Computed values

## rhombohedral Al5As4Sb (R3m, rhombohedral)
MACE-MPA-0+D3(BJ) (machine-learned potential) results
volume per atom: 23.8 Å³ per atom

## hexagonal InGaBiI (P6_3mc, hexagonal)
PBE results
remark: doubtful
density of states within about 0.2 eV of the Fermi energy: 0.100 states/eV per atom

## orthorhombic Zn2SSe (Pmn2_1, orthorhombic)
HSE06@PBE results
computed Eg: 2.63 eV

## platinum dioxide, 2D slab
rVV10 results
E_vac − E_VBM: 6.97 eV

## monoclinic HfCoNiSi2 (C2, monoclinic)
PBEsol results
remark: doubtful: it includes the strain energy of another functional's geometry
energy per atom referenced to the I-4m2 atomic arrangement: -9.374 meV atom⁻¹

## tetragonal LaBiAl2O6 (P4/mmm, tetragonal), lattice fixed to that of LaYAl2O6
LDA results
computed direct band gap: 3.107 eV

## monoclinic Sc2RuFeO6 (C2/m, monoclinic)
HSE06 results
computed Eg: 0.00 eV

## VTe2, sheet, on the lattice of MoTe2
PBEsol results
work function Φ: 5.03 eV

## trigonal HfSSe (P3m1, trigonal), under uniaxial strain of +1% in the [11-20] direction
PBE+D3(BJ) results
volume per atom: 23.0 Å³ per atom

## tetragonal SrAl2HfO6 (P4/mmm, tetragonal)
HSE06@PBE results
computed direct band gap: 4.614 eV

## hexagonal aluminum nitride (P6_3/mmc, hexagonal)
PET-OMat-S+D3(BJ) (machine-learned potential) results
arithmetic mean of the Voigt and Reuss shear moduli: 190.0 GPa
Young's modulus (Voigt–Reuss–Hill average): 455.4 GPa
energy relative to the rock-salt phase: 163.5 meV atom⁻¹
VRH Poisson's ratio: 0.198
polycrystalline longitudinal sound velocity: 11.15 km/s
transverse sound velocity vt of the polycrystalline aggregate: 6.842 km/s
experimental value: AlN (P63mc): shear modulus 131 GPa, Poisson's ratio 0.25 (ceramic, hot-pressed), longitudinal speed of sound 10400 m/s (single crystal, thickness extensional mode), transverse speed of sound 6.27 km/s (typical polycrystalline ceramic, density 3.23 g/cm3); AlN (hexagonal, P63mc): Young's modulus 330 GPa

## wurtzite tin carbide
PBEsol results
computed Eg: 0.97 eV

## rhombohedral InGaTe2 (R-3m, rhombohedral)
PBE results
computed Eg: 0.00 eV

## tetragonal La2CrO6 (I-42m, tetragonal), (001) biaxial strain, ε = -1.5%
PBEsol results
remark: doubtful
average electron effective mass: 1.42 mₑ

## orthorhombic AgY2Zn8In (Pmmm, orthorhombic)
vdW-DF-C09 results
volume per atom: 17.3 Å³ per atom

## Ba2ZrNbO6 (Fm-3m)
LDA results
density of states within about 0.2 eV of the Fermi energy: 0.201 states/eV per atom